compound; space group; case; method; remark; result
H6AsNO4; I-42d, no. 122; S-for-N substitution, 1 in 4; HSE06 hybrid DFT; -; net spin moment of the cell 1 μB
Hg3Te2Cl2; I213, no. 199; As-for-Te substitution, 1 in 8; GGA-PBEsol; -; "net spin moment of the cell 1 μB; largest spin moment on one atom 0.250 μB"
NbVI6; P-31m, no. 162; neutral Cu interstitial, 24-atom cell; N12; doubtful: the moment doesn't fit the electron count, so bands are partly filled on this k-mesh; "net spin moment of the cell 6.828 μB; largest spin moment on one atom 2.169 μB"
Rb5CoTeO2; P4/mmm, no. 123; neutral vacant Rb site (10-fold site), 36-atom cell; PBEsol+SOC; -; "net spin moment of the cell 8.988 μB; largest spin moment on one atom 1.884 μB; largest orbital moment on one atom, in size 0.255 μB"
manganese dicyanamide; P42/mnm, no. 136; P-for-N substitution (next to 1 C), 1 in 24; r²SCAN+rVV10; not the ground state; "net spin moment of the cell 20 μB; largest spin moment on one atom 4.333 μB"
SnSi11; C222, no. 21; neutral vacant Sn site, 48-atom cell; r2SCAN meta-GGA; doubtful; "net spin moment of the cell 0.250 μB; largest spin moment on one atom 0.057 μB"
MgZn6O7; R3m, no. 160; neutral vacant Zn site (site 5 of 6), 42-atom cell; r²SCAN+D3(BJ); -; "net spin moment of the cell 2 μB; largest spin moment on one atom 0.370 μB"
RbMnO2; P-1, no. 2; neutral vacant O site (site 6 of 6), 24-atom cell; GGA-PBEsol; "not the ground state; doubtful: a missing or small moment may come from starting with too little spin, or none"; "net spin moment of the cell 24 μB; largest spin moment on one atom 3.364 μB"
NaTaN2; I-42d, no. 122; neutral Ta self-interstitial, 32-atom cell; TASK; -; "net spin moment of the cell 1.002 μB; largest spin moment on one atom 0.269 μB"
HfZrVS6; R3; neutral Hf vacancy, 36-atom cell; GGA-PBEsol; -; "net spin moment of the cell 0.000 μB; largest spin moment on one atom 0.000 μB"
InGaAl2O6; R3m, no. 160; Zn-for-Ga substitution, 1 in 4; r2SCAN meta-GGA; -; "net spin moment of the cell 1 μB; largest spin moment on one atom 0.377 μB"
AlB2-type ScB2; P6/mmm; Mn substituting for Sc, 1 in 8; HSEsol; doubtful; net spin moment of the cell 3.449 μB